Simulation summary

Formula & Symmetry & Case & Theory & Ionization energy [eV] \\
\hline
BaAg2SiSe4 & I-42m & (100) surface, ending in 2 Se over BaAg2Si, from the bulk band edges & r²SCAN+rVV10 & 4.80 \\